Computed values

crystal, symmetry, theory, result
VMoS3Se, P3m1, rVV10, density of states within about 0.4 eV of the Fermi level 0.278 states/eV per atom; spin polarisation near the Fermi level -36.21 %; shear modulus (Hill average) 30.00 GPa; Young's modulus (Hill average) 75.69 GPa; elastic constant C11 177.7 GPa; elastic constant C12 49.28 GPa
PbTa5C3Ge3, P3m1, r²SCAN, density of states within about 0.4 eV of the Fermi level 0.516 states/eV per atom